First-principles data

Formula & Space group & System & Functional & Average electron effective mass [m0] \\
\hline
Ba3C3N3Rh & No. 176 & at 4 GPa & r2SCAN & 0.70 \\